Simulation summary

* Y2FeIr4P3 in C222, Au substituting for Ir (site 2 of 3), 1 in 12: DFT (PBEsol) density of states within about 0.4 eV of the Fermi level 0.443 states/eV per atom, spin polarisation near the Fermi level 6.02 %, net spin moment of the cell 7.183 μB, largest spin moment on one atom 2.298 μB
* Cd$_{5}$HgMg$_{2}$Te$_{8}$ in Cm: SevenNet-0+D3(BJ) (machine-learned potential) shear modulus (Hill average) 8.37 GPa, Young's modulus (Hill average) 23.42 GPa, Poisson's ratio (Hill average) 0.399
* PdAuAl4, (101) film, about 14 Å thick ({111} on the underlying cubic axes): r2SCAN meta-GGA work function 4.4 eV
* ScAgZn2 in F-43m, (110) surface, 9.0 Å film: PET-OMat-S (machine-learned potential) surface energy 1.0 J/m²